DFT results

* Ti3O3N2 in C2/m, monoclinic: hybrid DFT (HSE06) calculated least direct gap 2.86 eV, density 4.05 g/cm³, energy above competing phases 0 meV/atom